Calculated properties

monoclinic Li₃Ti₄Pd₂Pt₂In₃Sn (space group Cm); r2SCAN+rVV10; B_0: 131 GPa